Computed values

Task: estimate the r2SCAN on r2SCAN+rVV10 geometries result for intact adsorbed SiH2(NHtBu)2 on dried amorphous SiO2, with strained, exposed Si and 1.4 free OH per nm² (coverage 0.69 per nm²) (remark: one small patch, and a learned potential made the glass; the surface is metastable, as it has a lower form).
Answer: adsorbate-induced vacuum level shift relative to the adsorbate-free surface -1.33 eV

Task: estimate the ωB97M-V//r2SCAN+rVV10 result for the reaction Li(en)* + F* → Li vacancy + LiF(en)(g) (en = ethylenediamine) at a top Li atom (originally bonded to 5 F) on LiF(100) (1.18 nm² cell) (remark: not checked against measurements).
Answer: energy cost of releasing the etch product from the surface into the gas phase 3.43 eV

Task: estimate the HSE06 result for Ag on Si's site in zinc-blende SiGe (F-43m) (an ordered alloy, net spin 2 μB at charge -1 and 1 μB at charge -2) (remark: the spin is unsure; such values missed their lab check).
Answer: Franck–Condon energy EFC in final charge state -1, from the ground-state geometry of initial charge state -2 0.11 eV, Huang-Rhys parameter for charge state -1, from the relaxed geometry of charge state -2 7.0, effective phonon energy at charge -1, -1/-2 configuration coordinate 16 meV, Franck–Condon energy EFC in final charge state -2, from the ground-state geometry of initial charge state -1 0.10 eV, Huang-Rhys parameter for charge state -2, from the relaxed geometry of charge state -1 6.9 and effective phonon energy at charge -2, -1/-2 configuration coordinate 15 meV

Task: estimate the DD-r2SCAN result for Hf on Ga's site next to a vacancy of O in β-Ga2O3 (C2/m) (on the Ga site with 6 O neighbours at a mean 2.00 Å and the O site with 3 Ga neighbours at a mean 1.87 Å, net spin 1 μB at charge +2 and 0 μB at charge +1, in a metastable form at charge +2) (remark: one charge is never the lowest (negative U); the pair isn't bound at some charges; the host also self-traps holes; such values missed their lab check).
Answer: vertical PL energy, valence band hole captured by the defect at q = +1 0.90 eV and E_opt (vertical), hole photoionization to the valence band from charge +2 3.87 eV